Calculated properties

Within r2SCAN, monoclinic ZnCd5S2Te4 [Pm] is found to have a unit-cell edge length a of 6.242 Å, a unit cell dimension b of 4.417 Å and a c-axis length of 13.29 Å.